Au2Ag7Sn3 (space group Amm2), Hg substituting for Au, 1 in 6 | DFT-r2SCAN (remark: doubtful: it includes the strain energy of another functional's geometry) | ΔE_sub 0.23 eV
ZnTe(11-20) slab (space group P6_422), 5.0 Å film | HISS | theoretical minimum vertical band gap 2.216 eV [measured: bulk ZnTe (cubic, F-43m): band gap 2.28 eV (300 K, direct)]
FrNa2SbS4(100) slab (space group I-42m), 7.3 Å film | PET-MAD-S 1.6 (machine-learned potential) | surface formation energy 0.26 J/m²
Ba2UMnO6 (space group Fm-3m) | DFT-r2SCAN | V/N 15.1 Å3/atom
Cs2TlVSe4 (space group I-42m) | DFT-r2SCAN | electron effective mass m* 1.47 m_0
Ti4InSnC2 (space group P-6m2) | DFT-PBEsol | electronic density of states near the Fermi level (within about 0.4 eV) 0.419 states/eV per atom
PtTe (space group R-3m), Ge substituting for Pt, 1 in 14 | mBEEF | electronic density of states near the Fermi level (within about 0.4 eV) 0.454 states/eV per atom
In2Al6As3Sb5 (space group R3m), Si substituting for Sb (site 5 of 5), 1 in 15 | optB88-vdW (remark: doubtful: it includes the strain energy of another functional's geometry) | ΔE_sub 0.97 eV